Computed values

NaCl-type Zn0.67Mg0.33O with Al on 12.5% of cation sites, compensated by 6.25% cation-site vacancies (zero pressure, one Zn23Mg16Al6O48 SQS) was studied in r2SCAN+rVV10, where its ECN(Zn) equals 5.5, its mean bond distance of Zn to its bonded neighbours equals 2.092 angstrom, its ECN(Mg) equals 5.8, its mean bond distance of Mg to its bonded neighbours equals 2.087 angstrom, its ECN(Al) equals 5.6 and its mean bond distance of Al to its bonded neighbours equals 1.937 angstrom.
Within r2SCAN+rVV10, NaCl-type ZnO with Si on 4.17% of cation sites, compensated by 4.17% cation-site vacancies (zero pressure, one Zn44Si2O48 SQS) is found to have an ECN(Zn) of 5.8, a mean bond distance of Zn to its bonded neighbours of 2.115 angstrom, an ECN(Si) of 6.0, a mean bond distance of Si to its bonded neighbours of 1.819 angstrom, an ECN(O) of 5.4 and a mean bond distance of O to its bonded neighbours of 2.088 angstrom.
Within r2SCAN+rVV10, antipolar orthorhombic (Pbca) ZrO2 with Zn on 3.12% of the cation sites and compensating vacancies on 1.56% of the O sites (clamped to the polar phase's (111) plane at -2% biaxial strain, in its own lowest orientation, one quasi-random Zr31ZnO63 cell) is found to have an ECN(Zn) of 5.6, a mean bond distance of Zn to its bonded neighbours of 2.118 angstrom, an ECN(Zr) of 6.7, a mean bond distance of Zr to its bonded neighbours of 2.134 angstrom, an ECN(O) of 3.4 and a mean bond distance of O to its bonded neighbours of 2.132 angstrom.
Within r2SCAN+rVV10, Cd-doped wurtzite ZnO with Cd on 8.33% of cation sites ((0001) film, -3% biaxial strain, one Zn44Cd4O48 SQS) is found to have an ECN(Zn) of 4.0, a mean bond distance of Zn to its bonded neighbours of 1.952 angstrom, an ECN(Cd) of 4.0, a mean bond distance of Cd to its bonded neighbours of 2.148 angstrom, an ECN(O) of 3.9 and a mean bond distance of O to its bonded neighbours of 1.960 angstrom.
Within r2SCAN+rVV10, tetragonal (P42/nmc) ZrO2 with Zn on 6.25% of the cation sites and W on 6.25% of the cation sites (stress-free, one quasi-random Zr28Zn2W2O64 cell) is found to have an ECN(Zn) of 4.2, a mean bond distance of Zn to its bonded neighbours of 2.017 angstrom, an ECN(Zr) of 6.3, a mean bond distance of Zr to its bonded neighbours of 2.137 angstrom, an ECN(W) of 5.4 and a mean bond distance of W to its bonded neighbours of 1.912 angstrom.
Within r2SCAN+rVV10, zinc blende Zn0.67Mg0.33O with Se on 8.33% of the anion sites (zero pressure, one Zn32Mg16O44Se4 SQS) is found to have an ECN(Zn) of 3.7, a mean bond distance of Zn to its bonded neighbours of 1.991 angstrom, an ECN(Mg) of 4.0, a mean bond distance of Mg to its bonded neighbours of 1.975 angstrom, an ECN(O) of 4.0 and a mean bond distance of O to its bonded neighbours of 1.978 angstrom.
Within r2SCAN+rVV10, layered hexagonal ZnS doped with 25 cat% Cd, held flat (zero pressure, one Zn36Cd12S48 SQS) is found to have an ECN(Zn) of 3.4, a mean bond distance of Zn to its bonded neighbours of 2.315 angstrom, an ECN(Cd) of 4.2, a mean bond distance of Cd to its bonded neighbours of 2.553 angstrom, an ECN(S) of 3.4 and a mean bond distance of S to its bonded neighbours of 2.360 angstrom.
(Na, B)-codoped ZnO in the rocksalt structure (4.17% and 4.17% of cation sites, respectively) (zero pressure, one Zn44Na2B2O48 SQS) was studied in r2SCAN+rVV10, where its ECN(Zn) equals 5.7, its mean bond distance of Zn to its bonded neighbours equals 2.115 angstrom, its ECN(B) equals 3.0, its mean bond distance of B to its bonded neighbours equals 1.397 angstrom, its ECN(Na) equals 6.0 and its mean bond distance of Na to its bonded neighbours equals 2.257 angstrom.